First-principles data

K3CaHP2O8 (C2/m, #12), free carriers (electrons) by HSE06+SOC -> maximum S²σ/τ at 300 K 3.0 ×10¹⁰ W/(m K² s), maximum S²σ/τ at 600 K 8.3 ×10¹⁰ W/(m K² s), maximum S²σ/τ at 900 K 15 ×10¹⁰ W/(m K² s)
Na5Y4Si4O16F (I-4), electrons by r2SCAN+SOC -> maximum S²σ/τ at 300 K 3.0 ×10¹⁰ W/(m K² s), maximum S²σ/τ at 600 K 8.1 ×10¹⁰ W/(m K² s), maximum S²σ/τ at 900 K 14 ×10¹⁰ W/(m K² s)
Bi2O3 (P63mc), holes by r2SCAN+SOC -> maximum S²σ/τ at 300 K 13 ×10¹⁰ W/(m K² s), maximum S²σ/τ at 600 K 19 ×10¹⁰ W/(m K² s), maximum S²σ/τ at 900 K 25 ×10¹⁰ W/(m K² s)
Lu2Si2O7 (lutetium pyrosilicate) (P2_1/c, #14), free carriers (electrons) by HSE06+SOC -> maximum S²σ/τ at 300 K 2.8 ×10¹⁰ W/(m K² s), maximum S²σ/τ at 600 K 7.8 ×10¹⁰ W/(m K² s), maximum S²σ/τ at 900 K 14 ×10¹⁰ W/(m K² s)
Ag2HgSnTe2Se2 (C2, #5), p-type carriers by r2SCAN+SOC (remark: The undoped crystal's own electrons and holes change the coefficient by 10 μV/K or more up to 10¹⁹ per cm³ at 300 K, up to 10¹⁹ at 600 K and up to 10²⁰ at 900 K, and the second set's often at heavier doping and lower temperature too. Those values, of which some even have their sign reversed, hang on the gap, and on giving electrons and holes the same relaxation time. r2SCAN usually makes a gap too narrow. HSE06 gives these bands a gap of 0.32 eV) -> maximum S²σ/τ at 300 K 8.2 ×10¹⁰ W/(m K² s), maximum S²σ/τ at 600 K 28 ×10¹⁰ W/(m K² s), maximum S²σ/τ at 900 K 50 ×10¹⁰ W/(m K² s)
KAlMo2O8 (potassium aluminum molybdate) (P-3m1, #164), free carriers (electrons) by r2SCAN+SOC (remark: The electrons are so heavy that they may hop rather than move in bands, which the calculation assumes) -> maximum S²σ/τ at 300 K 19 ×10¹⁰ W/(m K² s), maximum S²σ/τ at 600 K 20 ×10¹⁰ W/(m K² s), maximum S²σ/τ at 900 K 18 ×10¹⁰ W/(m K² s)
PdPtS2 (Pmmm, #47), free carriers (electrons) by HSE06+SOC -> maximum S²σ/τ at 300 K 8.1 ×10¹⁰ W/(m K² s), maximum S²σ/τ at 600 K 25 ×10¹⁰ W/(m K² s), maximum S²σ/τ at 900 K 46 ×10¹⁰ W/(m K² s)
guanajuatite (bismuth selenide), p-type carriers by HSE06+SOC -> maximum S²σ/τ at 300 K 9.8 ×10¹⁰ W/(m K² s), maximum S²σ/τ at 600 K 21 ×10¹⁰ W/(m K² s), maximum S²σ/τ at 900 K 29 ×10¹⁰ W/(m K² s)
Ag2HgSiS4 (I-42m), electrons by HSE06+SOC -> maximum S²σ/τ at 600 K for abs(S) ≥ 100 μV/K 5.2 ×10¹⁰ W/(m K² s), maximum S²σ/τ at 900 K for abs(S) ≥ 100 μV/K 11 ×10¹⁰ W/(m K² s)
K2Ni3S4 (Fddd), holes by HSE06+SOC -> maximum S²σ/τ at 300 K 17 ×10¹⁰ W/(m K² s), maximum S²σ/τ at 600 K 30 ×10¹⁰ W/(m K² s), maximum S²σ/τ at 900 K 38 ×10¹⁰ W/(m K² s)
Y2RhSbO7 (Imma, #74), free carriers (electrons) by r2SCAN+SOC -> maximum S²σ/τ at 300 K 6.6 ×10¹⁰ W/(m K² s), maximum S²σ/τ at 600 K 16 ×10¹⁰ W/(m K² s), maximum S²σ/τ at 900 K 23 ×10¹⁰ W/(m K² s)
La2Ta2O7F2 (C2/m, #12), free carriers (electrons) by r2SCAN+SOC -> maximum S²σ/τ at 300 K 14 ×10¹⁰ W/(m K² s), maximum S²σ/τ at 600 K 24 ×10¹⁰ W/(m K² s), maximum S²σ/τ at 900 K 31 ×10¹⁰ W/(m K² s)
K2PtC2 (P-3m1, #164), free carriers (electrons) by r2SCAN+SOC (remark: The undoped crystal's own electrons and holes change the coefficient by 10 μV/K or more up to 10¹⁸ per cm³ at 600 K and up to 10¹⁹ at 900 K, and the second set's often at heavier doping and lower temperature too. Those values hang on the gap, and on giving electrons and holes the same relaxation time. r2SCAN usually makes a gap too narrow. HSE06 gives these bands a gap of 1.32 eV) -> maximum S²σ/τ at 300 K 11 ×10¹⁰ W/(m K² s), maximum S²σ/τ at 600 K 31 ×10¹⁰ W/(m K² s), maximum S²σ/τ at 900 K 52 ×10¹⁰ W/(m K² s)
BaAlTaO5 (C2/c, #15), p-type carriers by r2SCAN+SOC -> maximum S²σ/τ at 300 K 22 ×10¹⁰ W/(m K² s), maximum S²σ/τ at 600 K 32 ×10¹⁰ W/(m K² s), maximum S²σ/τ at 900 K 35 ×10¹⁰ W/(m K² s)
K3AuO (Pm-3m), electrons by r2SCAN+SOC (remark: The undoped crystal's own electrons and holes change the coefficient by 10 μV/K or more up to 10¹⁸ per cm³ at 600 K and up to 10¹⁹ at 900 K, and the second set's often at heavier doping and lower temperature too. Those values hang on the gap, and on giving electrons and holes the same relaxation time. r2SCAN usually makes a gap too narrow. HSE06 gives these bands a gap of 1.39 eV) -> maximum S²σ/τ at 300 K 8.5 ×10¹⁰ W/(m K² s), maximum S²σ/τ at 600 K 24 ×10¹⁰ W/(m K² s), maximum S²σ/τ at 900 K 44 ×10¹⁰ W/(m K² s)
La2Si4CN6 (Pnma), electrons by r2SCAN+SOC -> maximum S²σ/τ at 300 K 6.8 ×10¹⁰ W/(m K² s), maximum S²σ/τ at 600 K 15 ×10¹⁰ W/(m K² s), maximum S²σ/τ at 900 K 20 ×10¹⁰ W/(m K² s)